hybrid DFT (HSE06) gives rhenium at the silicon position in zinc-blende SiGe (F-43m, cubic) (an ordered alloy, charge 0, spin 1/2, about D2d symmetry, nucleus: Ge with 4 Si at 2.40 Å, 6.05 Å from the atom with the most spin, mean of 4 alike) (remark: the isotropic part lacks core polarization) a ⁷³Ge A-tensor principal component with the smallest absolute value of 0.56 MHz, a germanium-73 hyperfine tensor eigenvalue with the middle absolute value of 0.57 MHz and a principal ⁷³Ge HFCC of greatest magnitude of 1.07 MHz.
hybrid DFT (HSE06) predicts that substitutional sulfur adjacent to substitutional bismuth in germanium (at the measured lattice, charge 0, spin 1/2, about Cs symmetry, nucleus: Ge with 4 Ge at 2.45 Å, 6.15 Å from the atom with the most spin, mean of 2 alike) (remark: this charge is never the stable one; sensitive to the k-mesh; the isotropic part lacks core polarization) has a ⁷³Ge A-tensor principal component with the smallest absolute value of -14.2 MHz, a germanium-73 hyperfine tensor eigenvalue with the middle absolute value of -14.5 MHz and a principal ⁷³Ge HFCC of greatest magnitude of -18.1 MHz.